non-crystalline InGaZnO4 formed by cooling at 3 kelvin per picosecond, H atom (neighbours Zn at 1.65 Å (which has 3 O), Ga at 1.76 Å (3 O); nearest O at 2.73 and 2.75 Å; H at 2.27 Å) at an O vacancy holding two H (charge 0; as two H on metals; the missing O was bonded to 2 In, 1 Ga and 1 Zn; nearest metals Ga at 1.7 Å, Zn at 2.0 Å, In at 2.2 Å, In at 2.6 Å and Zn at 3.3 Å); LAK on r2SCAN geometries (remark: such values missed their lab check, which had only other elements; a learned potential made the glass); electric quadrupole coupling constant C_Q of the ²H nucleus 0.058 MHz; η (EFG) 0.43